First-principles data

At the r²SCAN+rVV10 level, AuNa₅Sb₂ (R3̄m, #166) shows an electron eff. mass (ab plane) of 0.47 m0 and an electron effective mass along the c axis of 0.59 m0.

According to HSE, NaK₂BP₂ (C2/m, #12) has a computed direct band gap of 2.69 eV and a computed band gap with SOC of 2.54 eV.